Calculated properties

formula; symmetry; functional; formation energy [eV per atom]
TmPaO4; P4/mmm; DFT-r2SCAN; -4.06